DFT-r2SCAN gives Al<sub>2</sub>SiS(102) surface in I-42d, No. 122 a surface energy γ of 0.88 J/m^2. DFT-HSE06 predicts that GaInSeS<sub>2</sub> in Cc, No. 9 has a net magnetic moment μ of 0.00 μB per atom. r2SCAN+U+V (U and V by linear response) gives the lithium molybdenum bromide Li<sub>2</sub>MoBr<sub>6</sub> in R-3, No. 148 (element: Mo) a largest atomic magnetic moment from r²SCAN+U+V of 1.65 μ_B. r2SCAN+U gives the calcium copper oxide CaCu<sub>2</sub>O<sub>3</sub> in Cmmm, No. 65 a shear elastic modulus of 52 GPa and a Young's modulus (Y) of 137 GPa. r2SCAN+rVV10 predicts that HgGeSe in Cmme has a width of the hyperbolic energy window of 0.14 eV, a chroma √(a*² + b*²) of 3, a perceptual lightness L* of 81, an a* of -1, a b* value of -2 and a lowest principal plasma energy of 3.66 eV. DFT-r2SCAN predicts that the (010) surface of Ho2Mg3Ni2 in Cmmm (no spin) has a surface energy γ of 0.87 J/m^2. DFT-r2SCAN predicts that the zirconium molybdenum nitride Zr<sub>4</sub>MoN<sub>4</sub> in I4/m, No. 87 has a line resistivity at 8 nm linewidth and 300 K (square cross-section, r2SCAN with any spin-orbit coupling correction) of 56.3 μΩ-cm, a τ<sub>Drude</sub> (300 K, r2SCAN, SOC-corrected where applicable) of 12.6 fs, a phonon contribution to the resistivity at 77 K from Ziman's formula with the r2SCAN functional and any spin-orbit coupling (SOC) correction of 4.25 μΩ-cm, an unscreened plasma frequency (r2SCAN, spin-orbit corrected where applicable) of 3.12 eV, a temperature coefficient of the phonon-limited resistivity at 300 K (r2SCAN, with any spin-orbit correction) of 0.421 % per K and a ratio of the largest to the smallest principal resistivity of 2.82. DFT-r2SCAN gives the Ca-Ag compound Ca<sub>2</sub>Ag<sub>5</sub> in Ibam, No. 72 an average interband ε<sub>2</sub> from 800 to 2500 nm of 42.7, a mean absorption cross section per unit volume of a small sphere in water at wavelengths from 700 to 1350 nm of 2.9 μm² per μm³ and a mean absorption cross section per unit volume of a small sphere in water at wavelengths from 400 to 700 nm of 42.7 μm² per μm³. DFT-HSE06 gives LiTbS2 in R-3m (remark: 4f levels left out) a theoretical minimum direct band gap of 3.87 eV. perturbation theory (r2SCAN) gives the yttrium tungsten oxide Y<sub>6</sub>WO<sub>12</sub> in R-3, No. 148 a high-frequency dielectric constant ε<sub>∞</sub> used in the AMSET calculation of 4.2. DFT-r2SCAN gives olivine-type Cd<sub>2</sub>GeO<sub>4</sub> a net magnetic moment μ of 0.00 μB per atom. DFT-r2SCAN predicts that the Mn-Pd compound Mn<sub>11</sub>Pd<sub>21</sub> in P4/mmm, No. 123 has a shear elastic modulus of 60 GPa and a Young's modulus (Y) of 158 GPa. DFT-r2SCAN predicts that ordered Cd<sub>0.25</sub>Zn<sub>0.75</sub>Se in P-43m, No. 215 has a κ<sub>lat</sub> along the a axis at 300 K from the phonon Boltzmann equation in r2SCAN of 8.30 W/mK, a b-axis lattice thermal conductivity at 300 K from the Boltzmann transport equation with r2SCAN of 8.30 W/mK, a lattice thermal conductivity along [001] at 300 K obtained by solving the BTE with r2SCAN force constants of 8.30 W/mK, a phonon mean free path at 50% cumulative lattice thermal conductivity at 300 K (BTE, r2SCAN) of 114.7 nm, an isotopically pure average lattice thermal conductivity at 300 K (r2SCAN, BTE) of 8.52 W/mK and a four-phonon scattering fraction for heat-carrying modes at 300 K from the Boltzmann transport equation with r2SCAN of 15.8 %. DFT-r2SCAN predicts that Zn<sub>2</sub>Ti Laves phase(11-21) surface has a surface energy γ of 1.83 J/m^2. DFT-r2SCAN gives Sc2UO6 in P-31m a formation enthalpy of -3.56 eV per atom. DFT-r2SCAN predicts that monoclinic BaSi<sub>2</sub>O<sub>5</sub> has a bulk modulus B of 56 GPa.